Mg6ZnBi (Amm2) was studied in r²SCAN, where its electronic density of states at the Fermi level N(E_F) equals 0.40 per eV per atom. orthorhombic CaNi2O(PO4)2 (Pnma) was studied in r2SCAN+U, where its electronic density of states at the Fermi level N(E_F) equals 0.12 per eV per atom. tetragonal MoCrCo2 (P4/mmm) was studied in r²SCAN, where its electronic density of states at the Fermi level N(E_F) equals 0.64 per eV per atom. Within r²SCAN, orthorhombic Y3Cu6Sn5 (Immm) is found to have an electronic density of states at the Fermi level N(E_F) of 0.26 per eV per atom. Within r²SCAN, rhombohedral Ag6ZrF12 (R-3) is found to have an electronic density of states at the Fermi level N(E_F) of 0.46 per eV per atom. Within r²SCAN, Y3HfAs4 (Cmmm) is found to have an electronic density of states at the Fermi level N(E_F) of 0.21 per eV per atom. Within r²SCAN, tetragonal LaPt2Ag2 (I4/mmm) is found to have an electronic density of states at the Fermi level N(E_F) of 0.43 per eV per atom. Within r²SCAN, Zr3Ag2Zn4 (P-3m1) is found to have an electronic density of states at the Fermi level N(E_F) of 0.32 per eV per atom.